DFT results

[HSE06 on r²SCAN geometries] non-crystalline In–Ga–Zn oxide with [In]:[Ga]:[Zn] = 2:1:3, In atom (with a share of the trapped electrons; neighbours O at 2.17, 2.20, 2.38 and 2.52 Å; nearest metal Zn at 2.80 Å; 1.74 Å from the defect) at an O vacancy (charge 0; the missing O was bonded to 1 In, 1 Ga and 2 Zn; nearest metals Zn at 1.7 Å, In at 1.7 Å, Ga at 2.0 Å, Zn at 2.4 Å and Zn at 3.5 Å) (remark: such values missed their lab check, which had only other elements; a learned potential made the glass; it may ionize in a larger cell; includes a lasting rearrangement of the glass): QCC C_Q for In-115 = -377 MHz, quadrupolar asymmetry parameter η_Q = 0.49
[DFT (r2SCAN)] non-crystalline In–Ga–Zn oxide with [In]:[Ga]:[Zn] = 1:3:6, O atom (bonded to 1 In, 1 Ga and 2 Zn; 2.71 Å from the defect) at an O vacancy (charge +2; the missing O was bonded to 1 In and 2 Zn; nearest metals In at 2.1 Å, Zn at 2.3 Å, Zn at 3.0 Å, Ga at 3.3 Å and Zn at 3.4 Å) (remark: such values missed their lab check; a learned potential made the glass; the sign means little, as η is near 1): C_Q(¹⁷O) = -2.20 MHz, quadrupolar asymmetry parameter η_Q = 0.94
[scalar-relativistic CCSD(T)] cobalt–technetium neutral-atom pair in isolation, lowest-energy spin-unrestricted solution found (remark: unlike r2SCAN's): excess of α over β electrons at an interatomic distance of 0.35 Å = 0.00, excess of α over β electrons at an interatomic distance of 1.6 Å = 0.00
[a collision-limit estimate on CCSD(T)//PBE0-D3(BJ)] the gas-phase reaction GaH3(CO) → GaH3 + CO (remark: not checked against measurements; at the collision or kT/h limit): maximum possible log10 k∞ at 300 °C, k∞ in s⁻¹ = 13.1, maximum possible log10 k∞ at 400 °C, k∞ in s⁻¹ = 13.1
[hybrid DFT (HSE06)] wurtzite-structure GaN with 8.33% of its cation sites occupied by Gd, relaxed lattice parameters and positions (zero stress), one Ga44Gd4N48 SQS, no configurational averaging (remark: not checked against measurements): piezoelectrically stiffened longitudinal sound velocity along the c axis = 7.37 km/s
[hybrid DFT (HSE06)] extra Si atom at an interstitial site near the SiO2/Si3N4 interface, 6.6 Å into the amorphous Si3N4 from interface 2, bonded to 4 N at charge +4, bonded to 1 H + 2 N + 1 Si at charge -2 (remark: one site in one model; the defect moves or rebonds away from this site): net spin moment of the cell at charge +4 = 0.00 μ_B, nearest-neighbor distance of the Si atom, to N, charge state +4 = 1.698 Å, Q(Si) from IAO analysis, charge state +4 = 1.51 e
[optB88-vdW//rev-vdW-DF2] SiHF adsorbed on Si-terminated MnP-type RhSi(011) (axes b < a < c) (remark: the same calculation in rev-vdW-DF2 missed its lab check): energy of formation from HF(g), SiH4(g) and H2(g) = -2.19 eV
[HISS] an O vacancy near the interface of amorphous HfO2 on amorphous In3GaZn2O8, 0.5 Å into the amorphous In3GaZn2O8 from interface 1 (remark: one site in one model; a metastable level in HSE06; the same calculation in HSE06 missed its lab check): (+1/0) charge transition level above the VBM of amorphous In3GaZn2O8 = 1.67 eV
[harmonic transition-state theory on rev-vdW-DF2] dissociation of H from adsorbed BH2OC(CH3)(CHC(CH3)(O)), leaving BHOC(CH3)(CHC(CH3)(O))* with H* also adsorbed, at Rh(211) (remark: this method missed its lab check on barriers): log10 of the forward rate constant in s⁻¹ at 200 °C = 10.4, log10 of the forward rate constant in s⁻¹ at 300 °C = 10.9, log10 of the forward rate constant in s⁻¹ at 400 °C = 11.2, reactive sticking coefficient at 300 °C (log10) = 0.0
[DFT (r2SCAN)] non-crystalline In–Ga–Zn oxide with [In]:[Ga]:[Zn] = 2:2:1, In atom (bonded to 5 O; 2.70 Å from the defect) at interstitial H (charge -1; as a hydroxyl; nearest metals Ga at 2.3 Å, In at 2.7 Å, Ga at 2.9 Å, In at 2.9 Å and Ga at 2.9 Å) (remark: not checked against measurements; a learned potential made the glass; metals trap two of the electrons, and in HSE06 such forms are almost never as stable as charge +1; without the cell's charged background, about 0.2 eV higher per unit of positive charge; with the core hole its sign may differ): In 1s BE shift (initial state only) vs. mean In BE of the defect-free film = 0.41 eV, In 1s binding energy shift in the initial-state approximation, relative to the same atom without the defect = 0.38 eV
[transition-state theory on optB88-vdW//r²SCAN+rVV10 (no better than guessing on published processes)] pristine Cu(111) compared to a-HfO2 with a surface OH density of 6.7 per nm², initial uptake of tetrakis(tert-butoxo)hafnium after the inhibitor pyridine (100 Pa; a layer with a one-molecule gap in each cell wherever it stays), p_precursor = 10 Pa (remark: r2SCAN+rVV10 missed its lab check on sticking probabilities; first steps on ideal surfaces, not a film's selectivity; one patch of a glass that a learned potential made; this approach missed its lab check on selectivity; uptake on Cu(111) is rough): log10 of the relative uptake rate on Cu(111) versus HfO2 at 150 °C = -0.5
[r²SCAN+rVV10] substrate-free HfO2 film 6 cation layers thick, cut parallel to the (001) plane of the monoclinic P21/c crystal, 2×1 cell, bare, doped with 1 Si for Hf per 53 Å² cell, dopants in the outermost cation layer (remark: not checked against measurements; includes a lasting rearrangement of the host): ΔE_sol (reactant α-cristobalite, product m-HfO2) = -0.429 eV per Si, change in vacuum-level discontinuity on dopant incorporation (surface near the dopants minus remote surface) = 0.84 eV
[hybrid DFT (HSE06)] α-arsenic tritelluride in C2/m, Mg_i center (remark: a further charge may be stable; a lower state may be missing; the guest may have taken a host atom's site; this method missed its lab check): lowest stable charge state = 0.00 e
[r²SCAN+rVV10] 4H hexagonal NaTaO3, stress-free, space group Cc (remark: not checked against measurements; the 4H hexagonal cell's phonons weren't tested): average distance from Na to its bonded neighbors = 2.350 Å, ECoN(Na) = 4.6, average distance from Ta to its bonded neighbors = 1.979 Å, ECoN(Ta) = 5.7
[B2GP-PLYP-D3(BJ)//ωB97X-D3(BJ)] OsH3 + H⁻ channel of DEA to gaseous OsH4 (remark: not checked against measurements): thermochemical threshold E_th(0 K) = 2.40 eV
[r²SCAN+rVV10] hydroxylated α-Al2O3(0001), with 15.3 bridging OH per nm², reaction O-H* + AlMe3 → O-AlMe2* + CH4 (first ligand exchange), 1.37 nm² cell: Bader net atomic charge on the reacting H atom, transition state = 0.49 e, Bader net atomic charge on the reacting Al atom, transition state = 2.47 e, Bader net atomic charge on the reacting C atom, transition state = -0.57 e
[r²SCAN-D4//PBE0-D3(BJ)] gas-phase reaction SiClF3 → SiF3 + Cl: molar enthalpy of reaction at 298 K = 480.1 kJ mol⁻¹
[PBEsol ΔSCF on r²SCAN+rVV10 geometries] hydroxylated wz-ZnO(0001) (5.6 μ-OH nm⁻²), Zn atom (in C2H5O3Zn; bonded to C, and to 2 O of the surface) of the adsorbed product of the step O-ZnEt* + O3 → O-Zn(CH2CH2-OOOH)* (earlier: ZnEt2 binds at O-H and loses Et as C2H6), at a coverage of 0.92/nm² (remark: its lab check passed, but had no case like this; the slab has an unscreened polarization field; the slab's own field lowers the top's lines by roughly 0.2 eV against the substrate's; its calibration, in a metal, may not carry over; the product may have lower forms): Zn 2p3/2 XPS binding energy referred to the vacuum level of the surface before adsorption and calibrated to a single measured peak = 1024.86 eV
[B2GP-PLYP-D3(BJ)//ωB97X-D3(BJ)] the gas-phase dissociative electron attachment e⁻ + WO2Cl → WO2 + Cl⁻ (remark: not checked against measurements): thermochemical threshold E_th(0 K) = 1.38 eV
[RPBE ΔSCF on r²SCAN+rVV10 geometries] distorted, bare (100) slab of cubic TaN, C atom (bonded to H and 2 C, and to Ta of the surface) of intact adsorbed acetylacetone (enol), at a coverage of 0.65/nm² (remark: not checked against measurements; the thin slab distorts; the surface is metastable, as it has a lower form; the slab is probably too thin, so it may be 0.4 eV off; at best metastable, as a reacted form is lower): core-level C 1s binding-energy shift (relative to C bonded to H and 2 C in gaseous Hacac, after adding the adsorbate-free surface's work function) = -2.18 eV
[RPBE] hcp cobalt, Hf_Co center (remark: this method missed its lab check): defect relaxation volume = 9.4 Å³, strain derivative of the formation energy under tensile biaxial strain in the (001) plane = -148 meV/%, formation energy change per unit tensile strain under [100] uniaxial stress = -42 meV/%
[r²SCAN-D4//ωB97X-D3(BJ)] dissociative attachment of a free electron to PtS2 (gas phase, products PtS⁻ and S) (remark: not checked against measurements): thermochemical threshold E_th(0 K) = 1.74 eV
[PBEsol on r²SCAN geometries] WSi2 (tungsten disilicide) in I4/mmm, vacancy-assisted copper migration, substitutional on the Si site, paired with a Si vacancy, chemical potentials limited by the elemental phases or spontaneous vacancy formation, competing compounds neglected (remark: the same calculation in r2SCAN missed its lab check; may not be converged with the cell's size; diffusion in real samples may be far faster): W-rich activation energy for diffusion via equilibrium vacancies = 2.72 eV, Si-rich activation energy for diffusion via equilibrium vacancies = 3.39 eV
[PBE0-D3(BJ)//ωB97X-D3(BJ)] gas-phase dissociative ionization e⁻ + RhCp(NMe3) → Rh(NMe3)⁺ + Cp + 2 e⁻ (remark: not checked against measurements; a ground state's spin is unsure): thermochemical threshold E_th(0 K) = 9.02 eV
[PBEsol on HSE06 geometries] monoclinic hafnia, Mo_i center, charge -1, spin 1/2, about C1 symmetry, nucleus: Mo with 5 O at 2.12 to 2.36 Å and 3 Hf at 2.53 to 2.82 Å, part of the defect and with the most spin: integrated spin magnetization in the atom's Voronoi volume = 0.764 electrons
[HSE06 on r²SCAN geometries] amorphous In-Ga oxide (In:Ga = 1:2), O atom (bonded to 3 Ga; to 1 In and 2 Ga without the defect; 3.06 Å from the defect) at an O vacancy (charge 0; the missing O was bonded to 1 In and 2 Ga; nearest metals Ga at 1.6 Å, Ga at 1.8 Å, In at 2.2 Å, Ga at 3.2 Å and Ga at 3.5 Å) (remark: such values missed their lab check; a learned potential made the glass): C_Q(¹⁷O) = 5.68 MHz
[CCSD(T)//ωB97X-D3(BJ)] the gas-phase silylation Al(CH3)2Cl + Si2H6 → Al(SiH3)(CH3)2 + SiH3Cl (remark: not checked against measurements): activation enthalpy ΔH‡ at 298 K for the singlet pathway from isolated reactants = 152.7 kJ mol⁻¹
[scalar-relativistic MP2] helium–beryllium neutral-atom pair in isolation, lowest-energy state found, with respect to the isolated atoms (remark: not checked against measurements): V(r = 0.25 Å) = 182.0 eV, V(r = 0.3 Å) = 132.2 eV, V(r = 0.35 Å) = 98.02 eV, V(r = 0.4 Å) = 73.54 eV, V(r = 0.45 Å) = 55.60 eV, V(r = 0.5 Å) = 42.31 eV
[DFT (r2SCAN)] 3C-SiC in F-43m, Al on C's site (remark: the spin is unsure): no. of unpaired electrons for defect charge +5 = 0.0, no. of unpaired electrons for defect charge +4 = 1, no. of unpaired electrons for defect charge +3 = 2, no. of unpaired electrons for defect charge +1 = 2, no. of unpaired electrons for defect charge 0 = 1, no. of unpaired electrons for defect charge -1 = 0.0
[PBEsol ΔSCF on r²SCAN+rVV10 geometries] clean Cu(111), surface Cu atom (bonded to 9 Cu, and to B of the adsorbate; level with the adsorbate-free surface's top heavy atom; one of 2 alike) beside intact adsorbed BCl2, at a coverage of 1.14/nm² (remark: its lab check passed, but had no case like this): copper 2p3/2 electron binding energy below the Fermi level after calibration against a single experimental peak = 933.02 eV, Cu 2p3/2 core-level shift with respect to the substrate line = 0.21 eV
[HSE06 on r²SCAN geometries] non-crystalline In–Ga–Zn oxide with [In]:[Ga]:[Zn] = 4:2:3, 96 O atoms, pristine structure from quench run 4 (remark: such values missed their lab check; a learned potential made the glass): average magnitude of the ¹⁷O quadrupole coupling constant C_Q over all O atoms = 3.47 MHz, mean absolute ¹⁷O C_Q of the 35 OM3 sites (M = metal) = 4.88 MHz, mean absolute ¹⁷O C_Q of the 59 OM4 sites (M = metal) = 2.58 MHz
[LAK on r²SCAN geometries] amorphous Ga-Zn-O with Ga:Zn = 5:1, O atom (bonded to 3 Ga; to 4 Ga without the defect; 2.28 Å from the defect) at an O vacancy (charge 0; the missing O was bonded to 3 Ga; nearest metals Ga at 1.5 Å, Ga at 1.9 Å, Ga at 2.5 Å, Ga at 3.1 Å and Ga at 3.5 Å) (remark: such values missed their lab check; a learned potential made the glass): C_Q(¹⁷O) = 4.77 MHz